compound  case  theory  d_C-H [angstrom]  internuclear distance of the carbon-carbon bond [angstrom]  height z (z = 0 at the top heavy atom of the adsorbate-free surface) [angstrom]
α-cristobalite SiO2(101) with 4.9 single silanols per nm²  C atom (in a molecule with no bond to the surface; bonded to 3 H and C) of intact adsorbed acetic acid, coverage 0.61 per nm²  r2SCAN+rVV10  1.09  1.49  2.4